Computed values

At the MS2 level, RuZnP2 in R3m, rhombohedral shows a mean density of states in a window of roughly ±0.2 eV centred on EF of 0.686 states/eV per atom and a ⟨vF⟩ of 3.796 10⁵ m/s.

According to DFT-HSE06, a sheet of GeBi2Te4 has a CBM depth below vacuum of 4.1 eV.

At the WC level, CsCl-type ZrCu shows a mean density of states in a window of roughly ±0.2 eV centred on EF of 1.347 states/eV per atom and a ⟨vF⟩ of 3.073 10⁵ m/s.

According to DFT-PBEsol, AlInAsSb in Ima2, orthorhombic (Ima2 order) has a ΔE relative to the Pm configuration of -4.019 meV atom⁻¹.

At the LAK level, PbCd3 in R-3m, rhombohedral shows a mean density of states in a window of roughly ±0.2 eV centred on EF of 0.399 states/eV per atom and a ⟨vF⟩ of 9.534 10⁵ m/s.

At the r2SCAN+rVV10 level, Re2W2SSe7 in Pm, monoclinic (+3.6% uniaxial strain along [100]) shows a mean density of states in a window of roughly ±0.4 eV centred on EF of 0.369 states/eV per atom.

At the PBE+U level, potassium tetrafluoronickelate(II) in I4/mmm, tetragonal shows a largest local spin magnetic moment μ_spin of 1.812 μB. Experimentally, K2NiF4 (I4/mmm) has an ordered moment of 2 μB (K2NiF4 type, for Ni).

According to DFT-PBE, SnSi4Ge5 in R3m, rhombohedral (-0.8% uniaxial strain along [0001]) has a computed band gap of 0.0 eV.

At the DFT-PBE level, hexagonal tungsten carbide (-0.5% biaxial strain in the (0001) plane) shows a minimum optical phonon frequency ω_min at the Γ point (imaginary modes negative) of 570.6 cm-1.

According to DFT-PBEsol, scandium tantalate in Cmmm, orthorhombic (+0.8% biaxial strain in the (001) plane) has a computed Eg (direct) of 2.527 eV.

According to DFT-PBE, AlGaAsSb in P3m1, trigonal (+0.5% uniaxial strain along [1-100]) has a strain averaged over the two transverse directions of -0.152 %.

According to DFT-PBE, SnMnCaO4 in Imma, orthorhombic (+1% uniaxial strain along [100]) has an atomic volume of 14 Å^3/atom.

According to vdW-DF-C09, Pb2MnZnO4 in P4/mmm (remark: not the ground state) has a largest local spin magnetic moment μ_spin of 3.445 μB.

At the DFT-PBEsol level, ZrHfCa2O6 in I4/m, tetragonal shows an atomic volume of 13 Å^3/atom.

At the PET-OMat-S (machine-learned potential) level, Li2O in Pn-3m (remark: doubtful: the cell is unstable against strain in DFT) shows an elastic modulus C11 of 54.32 GPa, an elastic modulus C12 of 56.27 GPa and an elastic modulus C44 of 28.25 GPa.

According to DFT-PBE, Cu7Ag2NiPd2 in Pmm2, orthorhombic has a mean density of states in a window of roughly ±0.4 eV centred on EF of 0.425 states/eV per atom.

According to DFT-r2SCAN, ZnPtSeTe in P4/mmm, tetragonal (+2.4% uniaxial strain along [110], other dimensions held) has an average nearest-neighbor distance ⟨dNN⟩ of 2.723 Å, a shortest Zn–neighbor distance in the first coordination shell of 2.723 Å and a longest Zn bond length in the first coordination shell of 2.799 Å.

According to DFT-PBEsol, BiNbLi2O6 in R3, rhombohedral has a static dielectric constant κ of 20.

At the SCAN level, HgCd2BeS4 in Pm, monoclinic shows a CBM effective mass of 0.17 m_0.

At the SevenNet-0 (machine-learned potential) level, In2PSb in P3m1, trigonal (at 2 GPa) shows an atomic volume of 30 Å^3/atom.

According to SevenNet-0 (machine-learned potential), NbInSn2O6 in Amm2, orthorhombic has a minimum optical phonon frequency ω_min at the Γ point (imaginary modes negative) of 63.18 cm-1.

At the DFT-PBE level, Sn4Al4Co4Y in I4/mmm, tetragonal shows a formation energy per atom of -0.3 eV per atom.

According to DFT-PBE, AlScYN3 in Amm2, orthorhombic (at 4 GPa) has a computed band gap of 0.4 eV.

At the rev-vdW-DF2 level, B2NAs in P-6m2 shows a cell length a of 3.044 Å, a ρ of 3.408 g cm⁻³ and an average nearest-neighbor distance ⟨dNN⟩ of 1.757 Å.

At the SevenNet-l3i5 (machine-learned potential) level, Mo5B2Si T2 phase shows a formation energy per atom of -0.4 eV per atom.

According to HSE06@PBE, a two-dimensional structure of gallium selenide has a CBM depth below vacuum of 3.3 eV.

According to PBE+U, NiAgNaO2 in Cmc2_1, orthorhombic has a magnetic moment per atom of 0.0 Bohr magnetons per atom.

At the DFT-PBE level, SnInAg2 in P-6m2, hexagonal (remark: doubtful) shows a ⟨vF⟩ of 9.371 10⁵ m/s.

According to TPSS, CuWS4 in P-1 (remark: doubtful: it includes the strain energy of another functional's geometry) has a formation energy per atom of -0.2 eV per atom.

At the rVV10 level, WTaS2Se2 in P3m1, trigonal (+1.5% biaxial strain in the (0001) plane, other dimensions held) (remark: doubtful: the average over energy may be far from the value at the Fermi level itself, and can even change the other way) shows a mean density of states in a window of roughly ±0.2 eV centred on EF of 0.474 states/eV per atom.

At the rVV10 level, wurtzite cadmium selenide shows a formation energy per atom of -0.6 eV per atom. Experiment gives it a formation enthalpy of -142 kJ/mol (α, 298.15 K, third-law evaluation of vapour pressures, Knudsen torsion effusion).

At the MACE-MPA-0 (machine-learned potential) level, Ba6LiNaN2 in P-6m2, hexagonal (+3% biaxial strain in the (0001) plane) shows an atomic volume of 46 Å^3/atom.